{"formula": "Ac2ScGaO6", "sg": "Fm-3m", "xc": "DFT-r2SCAN", "CBM effective mass [m₀]": 0.48}
{"formula": "MgCaB₁₂", "sg": "P4/mmm", "xc": "DFT-r2SCAN", "CBM effective mass [m₀]": 0.30}
{"formula": "C14H14Br2NbO4", "sg": "C2/c", "xc": "r2SCAN+rVV10", "CBM effective mass [m₀]": 24.00}
{"formula": "VCrNa₂Se₄", "sg": "P2/m", "xc": "DFT-r2SCAN", "CBM effective mass [m₀]": 0.58}
{"formula": "NaLi2AgS2", "sg": "Ibam", "xc": "DFT-r2SCAN", "CBM effective mass [m₀]": 0.60}
{"formula": "Co₂HAsO₆", "sg": "P1", "xc": "r2SCAN+U", "CBM effective mass [m₀]": 25.00}
{"formula": "BiTmSr₂O₆", "sg": "R3̄", "xc": "DFT-r2SCAN", "CBM effective mass [m₀]": 0.55}
{"formula": "C₁₂H₁₀Cl₂N₂O₄Pd", "sg": "P1̄", "xc": "r2SCAN+rVV10", "CBM effective mass [m₀]": 2.90}
{"formula": "AuCu₃S₂", "sg": "R3̄m", "xc": "DFT-r2SCAN", "CBM effective mass [m₀]": 0.28}
{"formula": "TlV3O8", "sg": "P21/m", "xc": "DFT-r2SCAN", "CBM effective mass [m₀]": 3.00}
{"formula": "Li2Mn(SO4)2·2H2O", "sg": "P21/c", "xc": "r2SCAN+U+rVV10", "CBM effective mass [m₀]": 0.63}
{"formula": "V2O4(SO4)", "sg": "Pnma", "xc": "r2SCAN+rVV10", "CBM effective mass [m₀]": 1.60}
{"formula": "GeS", "sg": "R3m", "xc": "r2SCAN+rVV10", "CBM effective mass [m₀]": 0.30}
{"formula": "VK₄Br₆", "sg": "R3̄c", "xc": "r2SCAN+U+rVV10", "CBM effective mass [m₀]": 9.10}
{"formula": "V₂CrScO₆", "sg": "P1", "xc": "r2SCAN+U", "CBM effective mass [m₀]": 37.00}
{"formula": "Bi4V2O11", "sg": "C2", "xc": "DFT-r2SCAN", "CBM effective mass [m₀]": 4.10}